First-principles data

Calculations on an O atom (bonded to 2 In and 2 Ga; 2.75 Å from the defect) at an O vacancy (charge 0; the missing O was bonded to 1 In and 2 Ga; nearest metals Ga at 1.5 Å, Ga at 1.8 Å, In at 2.9 Å, In at 2.9 Å and Zn at 3.2 Å) in non-crystalline In–Ga–Zn oxide with [In]:[Ga]:[Zn] = 1:2:1 with HSE06 on r²SCAN geometries (remark: such values missed their lab check; a learned potential made the glass) yield a ¹⁷O quadrupole coupling constant (C_Q) of -2.63 MHz.

Calculations on an O atom (bonded to 2 In and 2 Ga; 3.64 Å from the defect) at interstitial H (charge -1; as a hydroxyl; nearest metals Ga at 2.4 Å, In at 2.8 Å, Zn at 2.9 Å, Zn at 3.0 Å and Ga at 3.6 Å) in amorphous In-Ga-Zn oxide (In:Ga:Zn = 3:2:1) with r2SCAN (remark: such values missed their lab check; a learned potential made the glass; it may ionize in a larger cell; metals trap two of the electrons, and in HSE06 such forms are almost never as stable as charge +1; includes a lasting rearrangement of the glass) yield a ¹⁷O quadrupole coupling constant (C_Q) of 2.16 MHz and a quadrupolar asymmetry parameter ηQ of 0.40.

Calculations on an O atom (bonded to 3 In and 1 Zn; 3.02 Å from the defect) at interstitial H (charge -1; as H on metal; nearest metals Ga at 1.6 Å, In at 2.2 Å, Zn at 2.6 Å, Zn at 2.7 Å and Ga at 3.6 Å) in non-crystalline In–Ga–Zn oxide with [In]:[Ga]:[Zn] = 1:1:2 with HSE06 on r²SCAN geometries (remark: such values missed their lab check; a learned potential made the glass; usually not the lowest form at this charge; includes a lasting rearrangement of the glass) yield a ¹⁷O quadrupole coupling constant (C_Q) of 2.04 MHz.

With r2SCAN, we obtain for an O atom (bonded to 3 In and 1 Ga; 3.10 Å from the defect) at an O vacancy (charge 0; the missing O was bonded to 2 In and 2 Ga; nearest metals In at 1.8 Å, Ga at 2.1 Å, Ga at 2.1 Å, In at 2.6 Å and Ga at 3.3 Å) in amorphous indium gallium oxide with an atomic In:Ga ratio of 1:2 (remark: such values missed their lab check; a learned potential made the glass) a ¹⁷O quadrupole coupling constant (C_Q) of -3.06 MHz and a quadrupolar asymmetry parameter ηQ of 0.84.

Calculations on an O atom (bonded to 4 Zn; 2.58 Å from the defect) at interstitial H (charge -1; as H on metal; nearest metals Zn at 1.8 Å, Zn at 1.8 Å, Zn at 2.6 Å, Zn at 2.8 Å and Zn at 2.8 Å) in amorphous gallium zinc oxide with an atomic Ga:Zn ratio of 1:5 with r2SCAN (remark: such values missed their lab check; a learned potential made the glass; usually not the lowest form at this charge) yield a ¹⁷O quadrupole coupling constant (C_Q) of -2.14 MHz and a quadrupolar asymmetry parameter ηQ of 0.43.

With r2SCAN, we obtain for an O atom (bonded to 2 In and 1 Ga; 2.02 Å from the defect) at two interstitial H from a split H2 (charge 0; as one H on metal and a hydroxyl; the metals nearest to either H are In at 1.7 Å, Zn at 2.5 Å, Ga at 2.6 Å, In at 2.6 Å and Ga at 3.0 Å) in amorphous In-Ga-Zn oxide (In:Ga:Zn = 2:1:1) (remark: such values missed their lab check; a learned potential made the glass; the structure isn't a minimum in HSE06) a ¹⁷O quadrupole coupling constant (C_Q) of 2.67 MHz and a quadrupolar asymmetry parameter ηQ of 0.50.

With r2SCAN, we obtain for an O atom (bonded to 1 In, 1 Ga and 1 Zn; 3.23 Å from the defect) at two interstitial H from a split H2 (charge 0; as one H on metal and a hydroxyl; the metals nearest to either H are Zn at 1.6 Å, Ga at 2.4 Å, Zn at 2.5 Å, Ga at 2.6 Å and Zn at 2.7 Å) in InGaZnO4 (amorphous, low density, 5.53 g/cm³) (remark: such values missed their lab check; a learned potential made the glass) a ¹⁷O quadrupole coupling constant (C_Q) of 5.91 MHz and a quadrupolar asymmetry parameter ηQ of 0.32.

With HSE06 on r²SCAN geometries, we obtain for an O atom (bonded to 3 Ga; 3.07 Å from the defect) at an O vacancy (charge +2; the missing O was bonded to 1 In and 2 Ga; nearest metals Ga at 2.1 Å, In at 2.1 Å, Ga at 2.6 Å, Ga at 3.0 Å and In at 3.5 Å) in non-crystalline In–Ga–Zn oxide with [In]:[Ga]:[Zn] = 1:4:1 (remark: such values missed their lab check; a learned potential made the glass) a ¹⁷O quadrupole coupling constant (C_Q) of 6.89 MHz.

With HSE06 on r²SCAN geometries, we obtain for an O atom (bonded to 1 In, 1 Ga and 2 Zn; 2.99 Å from the defect) at an O vacancy (charge +2; the missing O was bonded to 1 In, 1 Ga and 2 Zn; nearest metals Zn at 1.9 Å, Zn at 2.2 Å, Ga at 2.4 Å, In at 2.6 Å and Zn at 3.1 Å) in non-crystalline In–Ga–Zn oxide with [In]:[Ga]:[Zn] = 5:1:6 (remark: such values missed their lab check; a learned potential made the glass) a ¹⁷O quadrupole coupling constant (C_Q) of -1.89 MHz.

With HSE06 on r²SCAN geometries, we obtain for an O atom (bonded to 2 In and 1 Zn; to 2 In and 2 Zn without the defect; 2.94 Å from the defect) at interstitial H (charge -1; as a hydroxyl; nearest metals Zn at 2.5 Å, Zn at 2.5 Å, In at 2.7 Å, In at 2.9 Å and Zn at 3.0 Å) in amorphous In-Zn oxide (In:Zn = 1:2) (remark: such values missed their lab check; a learned potential made the glass; it may ionize in a larger cell; metals trap two of the electrons, and in HSE06 such forms are almost never as stable as charge +1; includes a lasting rearrangement of the glass) a ¹⁷O quadrupole coupling constant (C_Q) of 3.78 MHz.

Calculations on an O atom (bonded to 4 In; 3.88 Å from the defect) at interstitial H (charge -1; as a hydroxyl; nearest metals In at 2.4 Å, Ga at 2.6 Å, In at 2.6 Å, In at 2.7 Å and In at 2.8 Å) in amorphous indium gallium oxide with an atomic In:Ga ratio of 3:1 with r2SCAN (remark: such values missed their lab check; a learned potential made the glass; it may ionize in a larger cell; metals trap two of the electrons, and in HSE06 such forms are almost never as stable as charge +1) yield a ¹⁷O quadrupole coupling constant (C_Q) of -2.20 MHz and a quadrupolar asymmetry parameter ηQ of 0.70.

With HSE06 on r²SCAN geometries, we obtain for an O atom (bonded to 2 In and 1 Zn; 3.34 Å from the defect) at two interstitial H from a split H2 (charge 0; as one H on metal and a hydroxyl; the metals nearest to either H are Zn at 1.7 Å, Zn at 1.7 Å, Zn at 2.3 Å, Zn at 2.4 Å and Zn at 2.6 Å) in amorphous In-Zn oxide (In:Zn = 1:5) (remark: such values missed their lab check; a learned potential made the glass; the sign means little, as η is near 1) a ¹⁷O quadrupole coupling constant (C_Q) of 3.80 MHz.

With HSE06 on r²SCAN geometries, we obtain for an O atom (bonded to 1 In and 2 Ga; 3.08 Å from the defect) at an O vacancy (charge 0; the missing O was bonded to 2 In, 1 Ga and 1 Zn; nearest metals Zn at 1.6 Å, Ga at 1.7 Å, In at 2.4 Å, In at 2.6 Å and In at 3.5 Å) in non-crystalline In–Ga–Zn oxide with [In]:[Ga]:[Zn] = 2:3:1 (remark: such values missed their lab check; a learned potential made the glass) a ¹⁷O quadrupole coupling constant (C_Q) of 5.29 MHz.

Calculations on an O atom (bonded to 4 In at 2.18 to 2.28 Å) (the lower in coupling of 2 such) in amorphous In-Zn oxide (In:Zn = 5:1) (defect-free, quenched sample 6) with HSE06 on r²SCAN geometries (remark: such values missed their lab check; a learned potential made the glass) yield a ¹⁷O quadrupole coupling constant (C_Q) of -2.91 MHz.

With HSE06 on r²SCAN geometries, we obtain for an O atom (bonded to 2 Ga and 2 Zn at 1.88 to 2.09 Å) in amorphous gallium zinc oxide with an atomic Ga:Zn ratio of 5:1 (pristine structure from quench run 3) (remark: such values missed their lab check; a learned potential made the glass) a ¹⁷O quadrupole coupling constant (C_Q) of 2.09 MHz.

With LAK on r²SCAN geometries, we obtain for an O atom (bonded to 3 Ga; to 3 Ga and 1 Zn without the defect; 3.39 Å from the defect) at interstitial H (charge +1; as a hydroxyl; nearest metals Ga at 2.4 Å, Ga at 2.4 Å, Ga at 2.6 Å, Ga at 2.9 Å and Ga at 2.9 Å) in amorphous Ga-Zn oxide (Ga:Zn = 2:1) (remark: such values missed their lab check; a learned potential made the glass; includes a lasting rearrangement of the glass) a ¹⁷O quadrupole coupling constant (C_Q) of 4.45 MHz.

Calculations on an O atom (bonded to 3 Ga at 1.83 to 1.88 Å) in amorphous gallium zinc oxide with an atomic Ga:Zn ratio of 1:2 (pristine structure from quench run 3) with r2SCAN (remark: such values missed their lab check; a learned potential made the glass) yield a ¹⁷O quadrupole coupling constant (C_Q) of 5.23 MHz and a quadrupolar asymmetry parameter ηQ of 0.34.

With LAK on r²SCAN geometries, we obtain for an O atom (bonded to 2 In, 1 Ga and 1 Zn; 3.88 Å from the defect) at an O vacancy with one H 3.0 Å away (charge -1; as H on metal; the missing O was bonded to 1 In and 2 Zn; the metals nearest to the vacant site are In at 1.5 Å, Zn at 1.7 Å, Zn at 2.6 Å, Ga at 3.1 Å and Zn at 3.1 Å) in non-crystalline In–Ga–Zn oxide with [In]:[Ga]:[Zn] = 1:1:4 (remark: such values missed their lab check; a learned potential made the glass; metals trap two of the electrons, and in HSE06 such forms are almost never as stable as charge +1; the sign means little, as η is near 1) a ¹⁷O quadrupole coupling constant (C_Q) of 2.72 MHz.

With HSE06 on r²SCAN geometries, we obtain for an O atom (bonded to 4 Zn; to 3 Zn without the defect; 3.98 Å from the defect) at interstitial H (charge -1; as a hydroxyl; nearest metals Zn at 2.6 Å, In at 2.6 Å, In at 2.9 Å, In at 2.9 Å and In at 3.0 Å) in non-crystalline In–Ga–Zn oxide with [In]:[Ga]:[Zn] = 2:1:2 (remark: such values missed their lab check; a learned potential made the glass; it may ionize in a larger cell; metals trap two of the electrons, and in HSE06 such forms are almost never as stable as charge +1) a ¹⁷O quadrupole coupling constant (C_Q) of 3.51 MHz.

With r2SCAN, we obtain for an O atom (bonded to 3 In and 1 Zn at 2.03 to 2.34 Å) in non-crystalline In–Ga–Zn oxide with [In]:[Ga]:[Zn] = 1:3:6 (pristine structure from quench run 7) (remark: such values missed their lab check; a learned potential made the glass) a ¹⁷O quadrupole coupling constant (C_Q) of 4.38 MHz and a quadrupolar asymmetry parameter ηQ of 0.59.

With HSE06 on r²SCAN geometries, we obtain for an O atom (bonded to 3 In and 1 Zn; 3.81 Å from the defect) at interstitial H (charge -1; as H on metal; nearest metals Zn at 1.8 Å, In at 1.9 Å, Zn at 2.3 Å, Zn at 2.9 Å and In at 3.5 Å) in amorphous indium zinc oxide with an atomic In:Zn ratio of 2:1 (remark: such values missed their lab check; a learned potential made the glass; usually not the lowest form at this charge; the sign means little, as η is near 1) a ¹⁷O quadrupole coupling constant (C_Q) of 3.09 MHz.

Calculations on an O atom (bonded to 1 In and 3 Zn; 3.29 Å from the defect) at an O vacancy holding one H (charge -1; as H on metal; the missing O was bonded to 3 In and 1 Zn; nearest metals In at 2.1 Å, In at 2.1 Å, Zn at 2.2 Å, In at 2.6 Å and Zn at 3.7 Å) in non-crystalline In–Ga–Zn oxide with [In]:[Ga]:[Zn] = 10:1:1 with r2SCAN (remark: such values missed their lab check; a learned potential made the glass; it may ionize in a larger cell; metals trap two of the electrons, and in HSE06 such forms are almost never as stable as charge +1; the sign means little, as η is near 1) yield a ¹⁷O quadrupole coupling constant (C_Q) of -1.80 MHz and a quadrupolar asymmetry parameter ηQ of 0.94.

Calculations on an O atom (bonded to 2 Ga and 2 Zn; 3.92 Å from the defect) at interstitial H (charge -1; as a hydroxyl; nearest metals Zn at 2.4 Å, Zn at 2.4 Å, Zn at 2.6 Å, Zn at 2.7 Å and Zn at 3.2 Å) in amorphous gallium zinc oxide with an atomic Ga:Zn ratio of 1:1 with HSE06 on r²SCAN geometries (remark: such values missed their lab check; a learned potential made the glass; metals trap two of the electrons; includes a lasting rearrangement of the glass) yield a ¹⁷O quadrupole coupling constant (C_Q) of -2.57 MHz.

With LAK on r²SCAN geometries, we obtain for an O atom (bonded to 3 In and 1 Zn; 3.02 Å from the defect) at interstitial H (charge -1; as H on metal; nearest metals Zn at 1.7 Å, In at 1.9 Å, Zn at 2.2 Å, In at 2.5 Å and Zn at 2.9 Å) in amorphous In-Zn oxide (In:Zn = 1:3) (remark: such values missed their lab check; a learned potential made the glass; usually not the lowest form at this charge) a ¹⁷O quadrupole coupling constant (C_Q) of 2.75 MHz.